Calculated properties

At the HSE06 level, Mo3FeS4 [No. 2] shows a calculated energy gap of 1.23 eV.
At the r²SCAN+rVV10 level, AgTiO(AsO4) [Pna21] shows a net magnetic moment μ of 0.00 μB per atom.
According to r2SCAN, CaNa2Si4 [No. 166] has a r2SCAN plasma frequency of 1.65 eV, a line resistivity at 8 nm linewidth and 300 K (square cross-section, r2SCAN) of 53.9 μΩ cm, a phonon-limited resistivity at 77 K from the Ziman formula (r2SCAN) of 6.75 μΩ cm, a τ_Drude (300 K, r2SCAN) of 37.5 fs, a temperature coefficient of the phonon-limited resistivity at room temperature in r2SCAN of 0.376 % per K and a ratio of the largest to the smallest principal resistivity calculated with r2SCAN of 6.18.
According to r²SCAN+U, VSm2O5 [No. 62] (temperature: 300) (remark: without scattering by spins) has a maximum directional κL at room temperature from the r2SCAN+U phonon Boltzmann transport equation of 10.00 W/mK, a directionally averaged isotopically pure lattice thermal conductivity κ_lat at room temperature from the Boltzmann transport equation with r²SCAN+U of 7.08 W/mK, a κL along a at room temperature (BTE, r2SCAN+U) of 5.14 W/mK, a r2SCAN+U phonon thermal conductivity in the b direction at room temperature from the Boltzmann transport equation of 10.00 W/mK and a κph ∥ c (300 K, BTE, r2SCAN with Hubbard U) of 5.82 W/mK.